First-principles data

C3H5AuClN [#11], at 2 GPa by HSE06+D3(BJ) => theoretical direct gap E_g,dir 4.466 eV
InGa3Al4N8 [P3m1], +2.25% uniaxial strain along [0001] by DFT-r2SCAN => theoretical direct gap E_g,dir 1.524 eV
YScGa2O6 [#147] by DFT (LDA) => theoretical direct gap E_g,dir 2.841 eV
scheelite-type HfGeO4, -1.2% biaxial strain in the (110) plane by DFT-HSE06 => theoretical direct gap E_g,dir 6.324 eV, median of the energy distribution of optical transitions 11.71 eV
BaLaBiZrO6 [#146] by DFT-r2SCAN => theoretical direct gap E_g,dir 4.066 eV
Sn2S3Se, isolated sheet by r2SCAN-L => theoretical direct gap E_g,dir 1.468 eV
C8H8BrNO2 [#4] by DFT-r2SCAN => theoretical direct gap E_g,dir 2.826 eV
rock-salt ScN [Fm-3m], +1% biaxial strain in the (001) plane by TPSS (remark: doubtful: the gap is so narrow that the bands may be crossed or inverted) => theoretical direct gap E_g,dir 1.008 eV; vs measured: unstrained ScN (rock-salt, Fm-3m): smallest direct gap 2.1 eV
Zn2Cd2SSeTe2 [#38], -1.6% biaxial strain in the (001) plane by DFT-PBEsol => theoretical direct gap E_g,dir 0.401 eV
POF [P21], +3.6% uniaxial strain along [001] by rVV10 => theoretical direct gap E_g,dir 4.157 eV
C14H18Br2I2N2 [#2] by DFT-HSE06 => theoretical direct gap E_g,dir 3.568 eV
SrPdBi2O6 [R3] by vdW-DF2 => theoretical direct gap E_g,dir 0.920 eV